Fe3As2O8 [P-1, no. 2], ε_biax = -1% in the (001) plane / HISS / net magnetization 0.9 μB per atom
Ni7Ga [I4/mmm, no. 139], lattice fixed to that of Fe7Ga / HSEsol / net magnetization 0.8 μB per atom
Ba3HfMn2O9 [P-3m1, no. 164], [0001], [11-20] shear strain component = +3% / PBEsol / net magnetization 0.0 μB per atom
USbBi [P4/nmm, no. 129] / PBEsol / net magnetization 0.0 μB per atom
CrMn3S6 [R-3, no. 148] / N12 / net magnetization 0.5 μB per atom
Fe2Co3Pt2Ni [I-4m2, no. 119] / HSE06 / net magnetization 1.7 μB per atom
Mn2Ru5RhGa4 [Cm, no. 8] / PBEsol (remark: not the ground state) / net magnetization 0.4 μB per atom
SiMnSe4 [C2/m, no. 12] / rVV10 / net magnetization 0.5 μB per atom
SmMn2Sn2 [I4/mmm, no. 139] / HISS (remark: not the ground state) / net magnetization 2.9 μB per atom
MnLa2C2 [I4/mmm, no. 139] / PBEsol / net magnetization 0.3 μB per atom
chromium monoarsenide [I41md, no. 109], lattice fixed to that of VAs / r2SCAN / net magnetization 1.5 μB per atom; vs experiment: CrAs (zincblende, F-43m): saturation moment per atom 1.5 μB (film, 300 K, epitaxial on GaAs(001), field in plane, SQUID magnetometry)
Fe3Pd5 [P4/mmm, no. 123], uniaxially strained by -2.4% along [100] / LDA / net magnetization 1.3 μB per atom
MnPd5 [Amm2, no. 38], uniaxially strained by -1.5% along [100] / r2SCAN / net magnetization 0.0 μB per atom
Gd2BiO2 [I4/mmm, no. 139], [100], [001] shear strain component = +4.5% / PBEsol / net magnetization 2.8 μB per atom
CrNi6Al [P4/mmm, no. 123], lattice fixed to that of CrNi6Sn / PBEsol / net magnetization 0.2 μB per atom
CoPt2Ni9 [P-3m1, no. 164], ε_biax = -1% in the (0001) plane / PBEsol / net magnetization 0.7 μB per atom